formula & symmetry & case & theory & result \\
\hline
Fe$_4$RhCo$_3$ & #123 & - & GGA-PBEsol & a 4.014 Å; unit-cell edge length c 5.728 Å; volumetric mass density 9.053 g/cm^3; mean NN distance 2.449 Å; shortest Co–X distance (X in the first shell) 2.431 Å; longest Co–neighbour distance in the first coordination sphere 2.501 Å \\
ZrPt$_3$Si$_3$Ge & #6 & P = 4 GPa & r²SCAN & density of states within about 0.2 eV of the Fermi energy 0.393 states/eV per atom \\